* CaRuO4 (Pbcn), (001) surface plane, outermost layer O, subsurface O and CaRu, from the bulk band edges: HSE06 EA 5.28 eV
* BaV2(P2O7)2 (P-1), (010) surface, ending in half a plane of Ba over O, from the bulk band edges: r2SCAN+U EA 3.29 eV
* BiCuO3 (Pnma), (011) surface, ending in half a plane of O over half a plane of Cu, half a plane of O and Bi, from the bulk band edges: HSE06 EA 5.39 eV
* SrCaVF6 (P-31c), (10-10) surface plane, outermost layer Ca (out of CaVF2), subsurface 2 F, VF2 (out of CaVF2) and 2 F, from the bulk band edges: r2SCAN+U EA 0.19 eV
* mullite-type LaMn2O5, (110) surface plane, outermost layer Mn, subsurface 2 O, La and 3 O, from the bulk band edges: r2SCAN+U EA 3.22 eV
* Y3Mg2TiS8 (R-3m), (0001) surface, ending in half a plane of Ti over Mg, from the bulk band edges: r2SCAN EA 3.96 eV
* ordered Mg0.25Cd0.75Te (Amm2), (100) surface plane, outermost layer MgCdTe2, subsurface Cd2Te2, from the bulk band edges: r2SCAN+rVV10 EA 4.08 eV
* BiAl2S4 (P4/nnc), (101) surface plane, outermost layer half a layer of S, subsurface half a layer of Al, half a layer of S, S, Al, S and Bi, from the bulk band edges: r2SCAN EA 3.89 eV
* titanite-type CaGe2O5 (C2/c), (100) surface plane, outermost layer O, subsurface O and CaGe2O, from the bulk band edges: HSE06 EA 3.40 eV
* Cu2Mg7O9 (P-1), (12-2) surface, ending in Cu2Mg7O9 over Cu2Mg7O9, from the bulk band edges: r2SCAN EA 2.93 eV
* barium tellurite (BaTeO3) (P21/m), (001) surface plane, outermost layer O, subsurface Te, from the bulk band edges: r2SCAN EA 2.17 eV
* Li2SnF6 (P42/mnm), (101) surface, ending in F over Li, from the bulk band edges: HSE06 EA 3.10 eV
* Rb2CuBr2Cl2 (Cmce), (110) surface, ending in half a plane of Cl over half a plane of Br, half a plane of Rb, half a plane of Cu, half a plane of Rb, half a plane of Br, half a plane of Cl and Cl, from the bulk band edges: r2SCAN+rVV10 EA 5.38 eV
* BaTi2O5 (C2/m), (001) surface, ending in half a plane of Ba over O, from the bulk band edges: HSE06 EA 1.75 eV
* Rb2In3 (I4/mmm), (102) surface plane, outermost layer RbIn2, subsurface Rb2In2, from the bulk band edges: r2SCAN EA 1.67 eV
* Ca2TiO4 (Pnma), (110) surface, ending in 2 O over TiO, from the bulk band edges: r2SCAN EA 2.35 eV
* ZnGeN2 (I-42d), (101) surface, ending in half a plane of N over Zn, from the bulk band edges: HSE06 EA 3.57 eV
* Zr(C2O4)(OH)2 (C2/c), (110) surface plane, outermost layer O, subsurface CH, from the bulk band edges: r2SCAN EA 2.49 eV
* CaBi2O4 (C2/c), (10-1) surface plane, outermost layer O, subsurface O and Ca2Bi2, from the bulk band edges: HSE06 EA 1.96 eV
* TlCuHfS3 (Cmcm), (010) surface, ending in Tl over 2 S, from the bulk band edges: HSE06 EA 2.90 eV
* Ti2Pt2GaSb (I-42d), (001) surface plane, outermost layer Ti2GaSb, subsurface 2 Pt, from the bulk band edges: HSE06 EA 3.23 eV
* LaSb5O12 (R-3m), (01-12) surface plane, outermost layer SbO3, subsurface O, from the bulk band edges: HSE06 EA 2.92 eV
* low-temperature Ru2Ge3, (110) surface plane, outermost layer Ge, subsurface Ge and 2 Ru, from the bulk band edges: r2SCAN EA 3.96 eV
* Hf2N2S (P-3m1), (10-10) surface plane, outermost layer half a layer of S, subsurface HfN, from the bulk band edges: r2SCAN EA 4.60 eV